Simulation summary

AlY₂N₃ (#71) by PBE -> volume 12.9 Å³ per atom
ordered Na₁.₂₅Li₀.₇₅O (#215) by HSE06+D3(BJ) -> calculated band gap 4.06 eV
ordered W₀.₅Mo₀.₅Se₂, sheet by PBE -> ionization energy 5.19 eV
Ti2ZnSn (Pmmm) by r2SCAN -> calculated band gap 0.00 eV
Zr₆CN₅ (#12) by MACE-MPA-0 (machine-learned potential) (remark: without LO-TO splitting) -> highest zone-center phonon 525 cm⁻¹
In2Ga2AlAs5 (R3m), (11-20) surface, 8.3 Å film by PBEsol -> mean distance to the nearest neighbour 2.492 Å, distance between the film's outermost nuclei 7.174 Å, shortest distance between two atoms 2.429 Å
AlGa₂SbAs₂ (#44), (100) face, film 8.3 angstroms in thickness by HSE06 -> calculated band gap 1.40 eV
Zn4S3Se (Pmm2) by r2SCAN (remark: doubtful) -> hole mass (harmonic mean over directions) 0.384 m_e
AlN (aluminium nitride), (001) film, approximately 8 Å thick, with Sc on the outermost Al sites by r2SCAN -> mean distance to the nearest neighbour 2.017 Å, height between the outermost atoms 6.438 Å, distance from a replaced site to the nearest atom of the rest of the film 2.018 Å
Ga4N2PAs (P3m1), Cd substituting for Ga (next to 4 N), 6.25% Cd by PBE (remark: doubtful) -> density of states within about 0.4 eV of the Fermi level 0.081 states/eV per atom
TaNbCN (Pm), neutral Nb vacancy (site 1 of 3), 24-atom cell, from the pure elements by PBEsol -> formation energy 1.54 eV
SnNiCuAg, (110) film, approximately 9 Å thick, with In on the outermost Sn sites by PBE (remark: doubtful) -> density of states within about 0.2 eV of the Fermi level 0.531 states/eV per atom